Computed values

Crystal; Symmetry; Case; Method; Remark; Result
amorphous gallium zinc oxide with an atomic Ga:Zn ratio of 1:1; -; "O atom (neighbours Ga at 1.86 Å (which has 3 O), Ga at 1.88 Å (4 O), Zn at 1.95 Å (4 O); 3.01 Å from the defect) at an O vacancy (charge +1; the missing O was bonded to 1 Ga and 2 Zn; nearest metals Ga at 1.6 Å, Zn at 1.8 Å, Zn at 2.3 Å, Ga at 3.1 Å and Ga at 3.5 Å)"; HSE06 on r²SCAN geometries; "a learned potential made the glass; this form is never the stable one in HSE06"; "s-like net spin within the atom's PAW radius 0.005 electrons; p spin population ρp inside the atom's PAW sphere 0.087 electrons"
a-Si:H supercell of composition H12Si108 (hydrogen atomic fraction 10%); -; one triplet O2 molecule, at one cell's lowest site, centred 2.67 Å from the nearest atom of the undisturbed glass, closest contact O to H 2.56 Å; rev-vdW-DF2 on r²SCAN+rVV10 geometries; "not checked against measurements; a learned potential made the glass; the search can miss sites where the gas takes an electron or reacts; for the intact gas, which may also react with the glass"; solution energy (relative to the free gas, negative if bound) -0.39 eV
amorphous InGaZnO4 of low density (5.53 g/cm³); -; O atom (bonded to 1 In, 1 Ga and 2 Zn at 1.84 to 2.34 Å), defect-free, quenched sample 2; r²SCAN; "such values missed their lab check; a learned potential made the glass"; "¹⁷O quadrupole coupling constant (C_Q) 3.61 MHz; asymmetry ηQ of the quadrupole coupling tensor 0.60"
amorphous Al2O3 with 7.2 OH groups/nm²; -; "surface Al atom (bonded to 5 O, and to N of the adsorbate; 1.9 Å below the adsorbate-free surface's top heavy atom) beside intact adsorbed NH3, coverage 0.90 per nm²"; PBEsol ΔSCF on r²SCAN+rVV10 geometries; "one small patch, and a learned potential made the glass; the surface is metastable, as it has a lower form; its calibration, in a metal, may not carry over"; aluminum 2p3/2 ionisation energy referred to the adsorbate-free surface's vacuum level after calibration against a single measured line 79.55 eV
methylated a-SiO2 (SiOCH model) with 2.8 Si-CH3 and 1.4 OH per nm²; -; MoOCl4 adsorbed, 1.45 nm² cell, gas at 10 Pa; transition-state theory on ωB97M-V//r²SCAN+rVV10; "not checked against measurements; one patch of a glass that a learned potential made; the slab may have a lower form"; log10(equilibrium coverage) of the molecularly adsorbed species at 250 °C, as a fraction of sites and with reactions neglected -6.1
La:ZrO2 in the antipolar Pbca phase, 12.5 cation% La, with compensating V_O on 3.12% of O sites; -; stress-free, one quasi-random Zr28La4O62 cell; r²SCAN; not checked against measurements; calculated band-gap energy (counting any defect levels) 4.06 eV
Os-for-Mo substitution in a freestanding 2H-phase MoS2 monolayer; -; -; HSE06; "a hybrid suits the metal reservoir poorly; a lower bound, as the guest's own compounds aren't counted; not checked against measurements"; "formation energy of the neutral defect (Mo-rich, Os from hcp Os) 3.30 eV; formation energy of the neutral defect (S-rich, Os from hcp Os) 0.38 eV"
Ti2AlC (titanium aluminum carbide); P63/mmc; interstitial Co diffusion; optB86b-vdW on r²SCAN geometries; not checked against measurements; "migration energy in the (001) plane 0.54 eV; upper bound on the 3D migration barrier 4.99 eV; E_sol of Co at the highest saddle point (μ_Co = E_bulk) 1.14 eV"
single Mo adatom on Ta(110) with Sn in a quarter of its top layer; -; -; r²SCAN+rVV10; the added element's arrangement is assumed; "nearest-neighbour distance to Ta at the preferred adsorption site 2.39 Å; zad − z_top(clean) at the lowest-energy site 1.10 Å; net Bader charge at the lowest-energy adsorption site -0.43 e; adatom local spin magnetic moment, magnitude, by Hirshfeld analysis at the energetically most favorable site 0.00 μB"
amorphous In-Zn oxide (In:Zn = 5:1); -; "In atom (bonded to 5 O; to 6 O without the defect; 2.59 Å from the defect) at an O vacancy (charge +2; the missing O was bonded to 4 In and 1 Zn; nearest metals Zn at 2.2 Å, In at 2.5 Å, In at 2.6 Å, In at 2.7 Å and In at 2.8 Å)"; LAK on r²SCAN geometries; "such values missed their lab check, which had only other elements; a learned potential made the glass"; ¹¹⁵In nuclear quadrupole coupling constant (C_Q) -172 MHz
free pair of neutral gallium and strontium atoms; -; lowest electronic state found, spin-unrestricted; scalar-relativistic Hartree-Fock; unlike r2SCAN's; "2M_S at R = 0.5 Å 3; 2M_S at R = 0.6 Å 5; 2M_S at R = 0.9 Å 3; 2M_S at R = 1.2 Å 3; 2M_S at R = 1.3 Å 3; 2M_S at R = 1.4 Å 3"
Ru(cyclo-CCH2CH2CHCHCH2CH2CH)(CO)3* → Ru(CO)3* + cyclo-CCH2CH2CHCHCH2CH2CH* on Ru(0001); -; -; rev-vdW-DF2; the saddle is mainly another motion than the bond's breaking; "r(Ru···C) of the scissile bond in the transition structure 2.17 Å; imaginary frequency of the transition state (magnitude, rigid slab) 56 1/cm; net charge on the adsorbate at the saddle point (Bader partitioning) -1.23 e; zero-point energy correction to the forward activation energy -0.01 eV"
F/NH-terminated amorphous Si3N4 (4.3 F nm⁻², 4.3 NH nm⁻²); -; reaction Mo(CO)6 → MoC6O6* (in which the surface's Si-N bond parts), 1.16 nm² cell; r²SCAN+rVV10; "this method missed its lab check on barriers; its edge-sharing tetrahedra may be unusually reactive; one patch of a glass that a learned potential made; the slab has a lower form"; "reaction barrier from the adsorbed state 2.05 eV; ETS − E(separated reactants) 1.45 eV"
pyrite-type nickel diarsenide; Pa-3; r2SCAN structure; r²SCAN + SOC + Boltzmann transport with a constant mean free path; not checked against measurements; "orbital MR (B ⊥ I, Bλ = 100 T nm, three-axis average) 2.9 %; orbital MR (B ⊥ I, Bλ = 1000 T nm, three-axis average) 120 %; longitudinal orbital magnetoresistance Δρ/ρ at Bℓ = 100 T nm, averaged over three axes 0.42 %; longitudinal orbital magnetoresistance Δρ/ρ at Bℓ = 1000 T nm, averaged over three axes 4.9 %"
aqueous-phase reaction between H2O2 and Si(GeH3)(SiH3)2(SiH2OH) forming H2O and Si(GeH3)(SiH3)2(OSiH2OH); -; undissociated molecules at 1 mol/L in pure water, no explicit solvent; r²SCAN-D4/SMD//B3LYP-D4; checked against only a few measurements; reaction Gibbs energy ΔrG at 25 °C -486.1 kJ/mol
amorphous Ta2O5 surface with 4.7 OH groups per nm² after Ru(tmm)(CO)3 reacts with O-H* to form O-Ru(CO)3(tmm·H)*; -; reaction Ru(CO)3(tmm·H)* + H2 → RuH(CO)3(tmm·H)* + H* (with that H on an atom that held the fragment, and then RuC7H8O3 leaves to the gas), 1.27 nm² cell; optB88-vdW//r²SCAN+rVV10; "not checked against measurements; one patch of a glass that a learned potential made; the slab has a lower form"; "reaction barrier from the adsorbed state 1.05 eV; ETS − E(separated reactants) 0.76 eV; reaction energy from the separated reactants to the adsorbed products -0.77 eV; overall reaction energy, separated reactants to separated products 0.48 eV; by-product desorption energy 1.25 eV"
N(ads) on Mo(321) predosed with C to 9.0 atoms per nm²; -; 1.11 nm² cell; optB88-vdW//rev-vdW-DF2; "the same calculation in rev-vdW-DF2 missed its lab check on clean surfaces; the surface itself rearranges; the search may have missed a lower arrangement of the layer; may include a further rebuilding of the surface"; "formation energy ΔEf with respect to gaseous NH3 and H2 -0.40 eV; shift in adsorption energy vs. the clean surface (positive if weaker) 0.49 eV"
wurtzite ZnO with Mg on 50% of the cation sites; -; (0001) film at +2% biaxial strain, one quasi-random Zn24Mg24O48 cell, uniform polarization reversal through the layered hexagonal structure; LDA; "the same calculation in r2SCAN+rVV10 missed its lab check; real films switch at far lower fields"; "intrinsic coercive field from max. dE/dP along the path, forward switching 10.8 MV/cm; intrinsic coercive field from max. dE/dP along the path, backward switching 10.9 MV/cm"
beta-gallia; C2/m; Bi_{Ga} defect, charge 0, on the Ga site with 6 O at 1.94 to 2.07 Å, atom: Bi with 6 O at 2.22 to 2.37 Å, part of the defect; r²SCAN; -; net Bader charge on Bi in the ground state 1.98 e
clean (111) surface of copper; -; full inhibitor layer of butylphosphonic acid (bound by BuPO3H2 → PC4H10O3* + ½ H2), 1.48 nm² cell, 5.4 molecules per nm²; r²SCAN+rVV10; -; "average oxygen–copper distance for the bonds that attach the adsorbate to the surface 2.08 Å; mean Bader charge of the largest adsorbed fragment of a molecule -0.68 e; Δμz of the cell relative to the uninhibited surface, with z along the outward normal and positive meaning positive end outward 1.02 e Å"
Ge(100)-(2×1), with one OH and one H on each dimer, and every OH on the same side of the row; -; band of the bend of OH bonded to Ge (3 modes per cell) at the reacting site before the step O-H* + MoO2Cl2 → O-MoO2Cl* + HCl, 1.3 nm² cell; PBEsol; "not checked against measurements; rough, from few k-points"; infrared intensity per cell, sum of the two in-plane polarizations 700 km/mol
water interstitial (H2O or 2 OH) in amorphous In-Ga-Zn oxide of atomic ratio In:Ga:Zn = 3:2:1; -; mean over sites beside voids; HISS; "a learned potential made the glass; not checked against measurements, and a related check on crystals missed"; energy change on splitting the molecule into two hydroxyl groups -0.55 eV
HfO2 (hafnium dioxide); Pca21; F_{O} defect, charge 0, spin 1/2, on the O site with 3 Hf at a mean 2.10 Å, about C1 symmetry, nucleus: Hf with 7 O at 2.06 to 2.25 Å, 3.16 Å from the atom with the most spin; PBEsol on HSE06 geometries; "this charge is never the stable one; the electron may be partly the host's own"; net unpaired spin inside the atomic Voronoi polyhedron 0.195 electrons
gaseous V(SH)4; -; -; ωB97M-V//PBE0-D3(BJ); -; ground-state multiplicity 2